r2SCAN predicts that La4RuPd3 (Pmm2, no. 25) has a number of 4d electrons per palladium atom in filled states of 9.2 and a band center ε_4d − E_F of occupied Pd states of -3.31 eV. r2SCAN+rVV10 gives Na3Bi2NpTe6 (C2/m) an electron density-of-states effective mass of 2.0 m0, an effective density of states in the conduction band at 300 K of 7e+19 cm^-3, an energy difference from the first conduction band to the next with the same spin of 0.03 eV, a hole effective mass of 10 m0, a valence band DOS mass of 5.7 m0 and an effective density of states in the valence band at 300 K of 3.4e+20 cm^-3.